Calculated properties

a Si vacancy near the interface of Al2O3 on Si(001), 4.6 Å into the Si from interface 1, the upper (001) face of Si against Al2O3, at a site bonded to 4 Si
functional: TASK
remark: one site in one model; shallow levels aren't counted; the defect moves or rebonds away from this site; a nearby site is lower; a lower state of another sort isn't counted; includes a wider rearrangement of the stack
most stable defect charge state with the Fermi energy at the top of the silicon valence band: 0.00 e
equilibrium charge state at EF = EC in Si: -2 e

Pt on Si's site near the interface of SiO2 on Si(001), 3.6 Å into the Si from interface 1
functional: HSE06
remark: one site in one model; shallow levels aren't counted
most stable defect charge state with the Fermi energy at the top of the silicon valence band: 0.00 e
equilibrium charge state at EF = EC in Si: -1 e

a Si vacancy near the interface of Si4O5N2 on Si(001), 7.7 Å into the Si from interface 1, at a site bonded to 4 Si
functional: TASK
remark: one site in one model; shallow levels aren't counted; a broken-symmetry spin state
most stable defect charge state with the Fermi energy at the top of the silicon valence band: 0.00 e
equilibrium charge state at EF = EC in Si: -2 e

P on Si's site with added H near the interface of HfO2/SiO2 on Si(001), 3.1 Å into the Si from interface 1, the upper (001) face of Si against SiO2
functional: HSE06
remark: one site in one model; shallow levels aren't counted; the passivant doesn't stay bonded at the defect
most stable defect charge state with the Fermi energy at the top of the silicon valence band: 2 e
equilibrium charge state at EF = EC in Si: 0.00 e